First-principles data

Calculations on NiSi (MnP-type), (111) twin boundary, Cl on Si site (one solute per 1.14 nm² of GB, occupying the most loosely packed Si site) with DFT-r2SCAN (remark: not checked against measurements) yield a segregation energy from a substitutional site in bulk NiSi (negative if bound) of -0.55 eV.
With DFT-r2SCAN, we obtain for Si substituting for Ni at the coincidence interface of Pnma NiSi(010) with Ta-terminated WC-type TaN(0001) (substituting on the most compressed Ni site, one antisite atom per 1.42 nm², matched at 5:19 surface cells, rotated by 7.4°, TaN strained by 3.5% and -3%) (remark: not checked against measurements; an idealized interface, with no sites tried inside the TaN) a segregation energy from a substitutional site in bulk NiSi (negative if bound) of -1.42 eV.